1. chalcopyrite ZnSnP2: derived from the RPA on formation and cohesion (on PBEsol's orbitals) RPA formation energy per P atom -0.54 eV